First-principles data

| Compound | Symmetry | System | Theory | Remark | Result | experiment |
|---|---|---|---|---|---|---|
| CdAs2 (cadmium diarsenide) | I4_122, tetragonal | point defect Ni_As, 1/16 substitution | r2SCAN meta-GGA | - | a 8.031 Å; length of lattice vector c 4.684 Å; average distance from the impurity site to the 4 nearest atoms 2.481 Å; ΔV/V (per-atom volumes) -1.013 % | - |
| SnCdK2S4 | I-42m, tetragonal | - | DFT (PBEsol) | - | effective mass of electrons 0.31 m_0 | - |
| YRhBi2 | P4/nmm | - | DFT (PBEsol) | - | lowest Γ-point phonon frequency excluding acoustic modes (imaginary reported as negative) 41.28 1/cm | - |
| AlCu5Co | R3m, rhombohedral | (11-20) surface, 5.1 Å slab | DFT (PBEsol) | doubtful | density of states N(E) averaged over approximately E_F ± 0.2 eV 0.570 states/eV per atom | - |
| CdI2-type hafnium ditelluride | - | point defect Ga_Hf, 1/9 substitution | r2SCAN meta-GGA | doubtful: it includes the strain energy of another functional's geometry | substitution energy E_sub 3.04 eV | - |
| Ni3Pt4Co2 | C2/m, monoclinic | (001) surface, 12.8 Å slab | r2SCAN meta-GGA | - | theoretical band-gap energy 0.00 eV | - |
| GdTiO3 | Pnma | (001) surface, 8.0 Å film | DFT (PBEsol) | - | work function φ 2.94 eV | - |
| Al6PAs5 | C2, monoclinic | - | DFT-LDA | - | effective mass of electrons 0.31 m_0 | - |
| AuK5Cl4 | C2/m, monoclinic | (010) surface, 8.9 Å slab | DFT-LDA | doubtful: it includes the strain energy of another functional's geometry | surface energy σ 0.40 J/m^2 | - |
| Ni3La2Si2 | C2/m, monoclinic | - | r²SCAN+rVV10 | - | density of states N(E) averaged over approximately E_F ± 0.2 eV 0.675 states/eV per atom | - |
| MgRb2I4 | I4/mmm, tetragonal | - | r2SCAN meta-GGA | - | C44 3.35 GPa; Poisson's ratio (Voigt–Reuss–Hill average) 0.316; polycrystalline longitudinal sound velocity 2.410 km s⁻¹; transverse acoustic velocity v_T in polycrystalline form 1.250 km s⁻¹; elastic Debye temperature θ_D 118.0 K | - |
| V8N | P4_2/mnm, tetragonal | - | r2SCAN meta-GGA | - | density of states N(E) averaged over approximately E_F ± 0.4 eV 0.988 states/eV per atom; VRH shear modulus G 68.13 GPa; Young's modulus E in the Hill approximation 184.9 GPa; C11 308.7 GPa; C12 180.5 GPa; C13 153.6 GPa | - |
| ordered HfSe1.5Te0.5 | P3m1, trigonal | point defect Sb_Te (site 1 of 2), 1/8 substitution | SG4 | doubtful: it includes the strain energy of another functional's geometry | substitution energy E_sub 1.28 eV | - |
| ordered Sn0.75Ge0.25O2 | C222, orthorhombic | neutral point defect V_Sn (site 1 of 2), 36-atom host supercell | TPSS | - | total magnetization of the cell 4 Bohr magnetons; largest single-site spin moment (m_max) 0.623 Bohr magnetons | - |
| VZrO4 | P2/c, monoclinic | neutral point defect Cu_i, 24-atom host supercell, chemical potentials taken from the elemental phases | r2SCAN meta-GGA | - | defect formation energy 3.23 eV | - |
| BaAl2O4 | P21/m | - | LMBJ | doubtful | hole effective mass m_h* harmonically averaged over directions 2.646 m_0 | - |
| GaNb2Ti2C3 | P6_3/mmc, hexagonal | point defect Zr_Ti, 25% Zr substitution | r2SCAN meta-GGA | - | a 3.152 Å; length of lattice vector c 23.79 Å; average distance from the impurity site to the 3 nearest atoms 2.250 Å; ΔV/V (per-atom volumes) 2.924 % | - |
| La2Pd2Cu | Immm | - | HISS | - | density of states N(E) averaged over approximately E_F ± 0.4 eV 0.564 states/eV per atom | - |
| half-Heusler CdNaAs | - | (110) surface, 9.2 Å slab | PET-OMAD-S (machine-learned potential) | - | surface energy σ 0.36 J/m^2 | - |
| ReTe2 (rhenium ditelluride) | P-1, triclinic | 2D sheet, 2 ML | DFT-LDA | - | E_vac − E_CBM 3.97 eV | - |
| AlGa3N2As2 | Cm, monoclinic | neutral point defect As_Ga (site 2 of 3), 32-atom host supercell, chemical potentials taken from the elemental phases | r2SCAN meta-GGA | - | defect formation energy 2.09 eV | - |
| breyite (CaSiO3) | P-1 | Cu substituting for Ca (site 3 of 3), 1 in 6 | r2SCAN meta-GGA | - | total magnetization of the cell 1 Bohr magnetons; largest single-site spin moment (m_max) 0.669 Bohr magnetons | - |
| Au4Sc | I4/m, tetragonal | - | r2SCAN meta-GGA | - | a 6.611 Å; length of lattice vector c 4.053 Å; calculated density 15.62 g cm⁻³; avg. NN distance r_NN 2.886 Å; shortest interatomic contact 2.882 Å | - |
| stishovite (silica) | - | (110) surface, 8.9 Å slab | DFT (PBEsol) | - | E_vac − E_CBM 4.30 eV | SiO2 (phase not stated): electron affinity = 0.9 eV |
| TaHf2S2Se4 | P3m1, trigonal | - | vdW-DF | - | density of states N(E) averaged over approximately E_F ± 0.4 eV 0.281 states/eV per atom | - |
| PtNb4 | C2/m, monoclinic | - | PET-OMat-S (machine-learned potential) | - | ΔH_f -0.21 eV per atom | - |
| Pd8PtFeMn2 | Cm, monoclinic | - | r2SCAN meta-GGA | - | volume 14.7 Å³/atom | - |
| In3Ni2 | P-3m1, trigonal | - | DFT (PBEsol) | - | theoretical band-gap energy 0.00 eV | - |
| TiHfAsP | P-3m1, trigonal | (11-20) surface, 7.2 Å slab | HSE06 hybrid DFT | - | work function φ 4.15 eV | - |
| CsCl-type AlPt | - | (110) surface, 4.3 Å slab | vdW-DF-cx | - | work function φ 5.10 eV | - |
| AgCo4Ta | F-43m, cubic | neutral point defect V_Ag, 24-atom host supercell, chemical potentials taken from the elemental phases | HSE06 hybrid DFT | doubtful: it includes the strain energy of another functional's geometry | defect formation energy 1.53 eV | - |
| Sr3CaZn2 | - | (110) film, about 8 Å thick, with Ba for the outermost Ca | DFT (PBEsol) | - | avg. NN distance r_NN 3.212 Å; z_max − z_min of the atomic positions 5.802 Å; substituent–host nearest-neighbor distance in the film 3.320 Å | - |